Computed values

HSE06 predicts that the (100) surface of LaRhPdGa2 [P4/nmm] (4.3 Å film) has a calculated bandgap of 0.0 eV.